First-principles data

At the DFT-r2SCAN level, RhCo₅Sc₆ (Cmmm) shows a log moment slope with log volume of 1.92 and a hydrostatic bulk modulus of 106 GPa. According to DFT-r2SCAN, GaZn₂Rh (P2₁/m) has a formation energy of -0.38 eV/atom. According to DFT-r2SCAN, YGdO₃ (Pnma) has a Neel temperature of 3.8 K, a mean field temperature of 5.1 K, a Curie Weiss temperature of -4.4 K, a magnon bandwidth of 0.39 meV and a fastest magnon speed of 0.15 km/s. According to DFT-r2SCAN, TiAgTlF₆ (P3) has an electron mass (in the ab plane) of 10 m_e. According to r2SCAN+rVV10 shifted to the HSE06 gap, C4H16Fe3N4Se4 (C2/c) has a refractive index at long wavelengths of 2.20, an electronic permittivity of 4.84, a refractive index at 589 nm of 2.47, a birefringence at long wavelengths of 0.202, a birefringence at 589 nm of 0.364 and an onset of direct absorption at 1 per μm of 2.30 eV. According to DFT-r2SCAN, In₂CuAgS₄ (I4̄2m) has a shear modulus of 21.0 GPa, a Young's modulus of 57.0 GPa, a Poisson ratio of 0.36, a density of 4.82 g/cm³, a hydrostatic bulk modulus of 67.1 GPa and a universal anisotropy index of 1.1. According to DFT-r2SCAN, Hf2RhAu (C2/m) has a states at the Fermi level per eV per atom of its element (Hf 5d) of 0.64, a states at the Fermi level per eV per atom of its element (Rh 4d) of 0.21 and a states at the Fermi level per eV per atom of its element (Au 5d) of 0.058. According to DFT-r2SCAN, Bi₆ZnO₁₆S₂ (C2) has an elastic constant (C44) of 29.9 GPa, an elastic constant (C55) of 37.1 GPa, an elastic constant (C66) of 20.4 GPa, an elastic constant (C15) of 2.2 GPa, an elastic constant (C25) of -0.5 GPa and an elastic constant (C35) of -3.3 GPa. At the DFT-r2SCAN level, Hf₂ScYAs₄ (P2/m) shows an electrons per atom (filled shells, As 4p) of 3.9 and a band centre from the Fermi level (filled shells, As 4p) of -3.76 eV. At the r2SCAN+rVV10 level, C₇H₅ClO₂Os (P2₁/c) shows a nearest neighbours (H–C) of 1.08 Å, a nearest neighbours (C–O) of 1.15 Å, a nearest neighbours (Os–C) of 1.87 Å and a nearest neighbours (Os–Cl) of 2.41 Å. At the DFT-r2SCAN level, AuY₂Ge₂ (C2/m) shows a mean Bader charge (Y) of 1.61 e, a mean Bader charge (Au) of -1.20 e and a mean Bader charge (Ge) of -1.02 e. At the DFT-HSE06 level, RbLi2AgBr4 (I-42m) shows a calculated band gap of 4.42 eV.